DFT results

| Compound | Space group | System | Theory | Electron effective mass [m₀] |
|---|---|---|---|---|
| Y3GaO6 | Cmc21 | +2% biaxial strain in the (001) plane | LMBJ | 0.63 |